Simulation summary

[LAK on r2SCAN geometries] a-InGaZnO4, In atom (bonded to 5 O; 3.35 Å from the defect) at an O vacancy holding one H (charge +1; as H on metal; the missing O was bonded to 1 Ga and 3 Zn; nearest metals Zn at 1.8 Å, Zn at 1.9 Å, Zn at 2.6 Å, Ga at 3.0 Å and In at 3.4 Å) (remark: such values missed their lab check, which had only other elements; a learned potential made the glass; the sign means little, as η is near 1): ¹¹⁵In NQCC (C_Q) = -93 MHz